Computed values

[hybrid DFT (HSE06)] ordered Ba0.25Sr0.5Ca0.25Se0.25S0.75 in Pm (remark: doubtful: it includes the strain energy of another functional's geometry): ΔH_mix relative to BaSr2CaSe4 (P2/m) and BaSr2CaS4 (P2/m) = 11.63 meV atom⁻¹
[SG4] ordered Ba0.25Sr0.5Ca0.25Se0.5S0.5 in P2/m (remark: doubtful: it includes the strain energy of another functional's geometry): ΔH_mix relative to BaSr2CaSe4 (P2/m) and BaSr2CaS4 (P2/m) = 23.43 meV atom⁻¹